Simulation summary

* periclase (MgO), B-vacancy pair (B_{Mg}–V_{Mg}), charge -1, atom: O with 1 B at 1.46 Å and 4 Mg at 2.11 to 2.27 Å, 1.5 Å from the defect: r²SCAN ground-state Bader charge of O -1.67 e, change in O Bader charge relative to the perfect crystal 0.00 e
* hydroxylated monoclinic ZrO2(-111), with 4.5 bridging OH per nm², surface O atom (bonded to 2 Zr, and to Hf of the adsorbate; 0.4 Å below the adsorbate-free surface's top heavy atom) beside the adsorbed product of the step O-H* + O-Hf(NMe2)3* → (O)2Hf(NMe2)2* + HNMe2 (earlier: Hf(NMe2)4 binds at O-H and loses NMe2 as HNMe2), coverage 0.75 per nm²: r2SCAN on r2SCAN+rVV10 geometries (remark: the product may have lower forms) ground-state Bader charge of O -1.28 e, final-state Bader charge of O, including the core-hole charge -0.79 e
* A-La₂O₃, Al-Sr pair (Al_{La}–Sr_{La}), net charge -1 e: r²SCAN O Bader charge averaged over 3 atoms located 4.3 Å from the center of the defect -1.42 e, Bader charge on a single O atom at 4.8 Å from the defect centre -1.37 e, Bader charge on a single O atom at 5.3 Å from the defect centre -1.41 e, Bader charge on a single La atom at 5.8 Å from the defect centre 2.08 e
* sapphire (Al₂O₃), C-Ca pair (C_{Al}–Ca_{Al}), net charge 0 e: r²SCAN O Bader charge averaged over 2 atoms located 2.9 Å from the center of the defect -1.65 e, Bader charge on a single O atom at 3.2 Å from the defect centre -1.64 e, Bader charge on a single O atom at 3.4 Å from the defect centre -1.62 e, O Bader charge averaged over 2 atoms located 3.5 Å from the center of the defect -1.65 e, Bader charge on a single Al atom at 3.7 Å from the defect centre 2.51 e, Bader charge on a single O atom at 3.7 Å from the defect centre -1.64 e
* fluorinated monoclinic HfO2(001), with 7.6 bridging F per nm², O atom (bonded to C, and to Hf of the surface; accepting an H bond from O) of intact adsorbed acetylacetone (enol), coverage 0.95 per nm²: r2SCAN on r2SCAN+rVV10 geometries (remark: one of several forms of this termination; the surface is metastable, as it has a lower form) ground-state Bader charge of O -1.24 e, final-state Bader charge of O, including the core-hole charge -0.75 e, adsorbate's uptake of Bader electrons in response to core ionisation (overstates the charge transfer) 0.13
* beta-Ga2O3 (space group C2/m), Ca on Ga's site next to Si on Ga's site, charge 0, on the Ga site with 6 O at 1.94 to 2.07 Å and the Ga site with 4 O at 1.84 to 1.87 Å, atom: O with 1 Si at 1.61 Å, 1 Ga at 1.85 Å and 1 Ca at 2.23 Å, 1.6 Å from the defect: r²SCAN ground-state Bader charge of O -1.51 e, change in O Bader charge relative to the perfect crystal -0.21 e
* hydroxylated rutile SnO₂(110) with 4.7 terminal and 4.7 bridging OH per nm², surface O atom (bonded to 3 Sn, and to Zn of the adsorbate; 2.1 Å below the adsorbate-free surface's top heavy atom) beside the adsorbed product of the step O-H* + O-ZnEt* → (O)2Zn* + C2H6 (earlier: ZnEt2 binds at O-H and loses Et as C2H6), surface coverage 0.78 nm⁻²: r2SCAN on r2SCAN+rVV10 geometries (remark: the product may have lower forms) ground-state Bader charge of O -1.31 e, final-state Bader charge of O, including the core-hole charge -0.82 e
* bixbyite In2O3 (space group Ia-3), Ti on In's site next to interstitial O, charge +1, on the In site with 6 O at 2.13 to 2.23 Å: r²SCAN Bader charge on a single O atom at 1.0 Å from the defect centre -0.64 e, Bader charge on a single O atom at 1.5 Å from the defect centre -0.69 e, O Bader charge averaged over 2 atoms located 2.1 Å from the center of the defect -1.25 e, Bader charge on a single O atom at 2.2 Å from the defect centre -1.27 e, Bader charge on a single O atom at 2.7 Å from the defect centre -1.26 e, Bader charge on a single O atom at 2.9 Å from the defect centre -1.27 e
* HfSiO4 (space group I41/amd), Y on Hf's site next to a vacancy of O, charge -1, atom: O with 1 Si at 1.61 Å, 1 Hf at 2.18 Å and 1 Y at 2.24 Å, 2.2 Å from the defect: r²SCAN ground-state Bader charge of O -1.50 e, change in O Bader charge relative to the perfect crystal -0.02 e
* TiN (space group Fm3̄m, cubic), (100) cleavage through a layer of interstitial O, O sheet, 2.79 per nm² or 1 per 4 primitive cells of the plane, charge-balanced cell, cut between atomic planes 2.12 Å apart, Ti and N outermost on either side, O still inside the crystal prior to cleavage: r²SCAN Bader charge on O -1.15 e, closest O-Ti contact 1.927 Å, out-of-plane expansion at the sheet 0.33 Å
* pristine tantalum (110) substrate, O atom (bonded to 3 Ta of the surface) of reacted N2O (split into N2 (on Ta) and O (on Ta)), surface coverage 0.81 nm⁻²: r2SCAN on r2SCAN+rVV10 geometries (remark: other products may be lower) ground-state Bader charge of O -1.24 e, final-state Bader charge of O, including the core-hole charge -0.81 e, adsorbate's uptake of Bader electrons in response to core ionisation (overstates the charge transfer) 0.56
* hydroxylated anatase TiO₂ (001) facet with 4.7 singly coordinated OH groups per nm², O atom (in C2H4O; bonded to C, and to Ti of the surface) of reacted MeCHO (turned into C2H5O2 (with OH from the slab, on Ti)), surface coverage 0.78 nm⁻²: r2SCAN on r2SCAN+rVV10 geometries (remark: the real surface's full reconstruction is left out; other products may be lower) ground-state Bader charge of O -1.12 e, final-state Bader charge of O, including the core-hole charge -0.69 e, adsorbate's uptake of Bader electrons in response to core ionisation (overstates the charge transfer) 0.45
* ordered Hf₀.₅Zr₀.₅O₂ (space group Pc, monoclinic), Y-H pair (Y_{Hf}–Hᵢ), polar orthorhombic phase, Hf and Zr in alternate (001) planes, charge -2, atom: O with 2 Zr at 2.08 to 2.32 Å, 1 Hf at 2.18 Å, 1 Y at 2.23 Å and 2 O at 2.42 to 2.44 Å, 2.2 Å from the defect: r²SCAN ground-state Bader charge of O -1.35 e, change in O Bader charge relative to the perfect crystal -0.03 e